Simulation summary

Formula; Space group; Theory; Volume [Å³/atom]
Sr2OBr2; Cmmm, #65; GGA-PBE; 27.5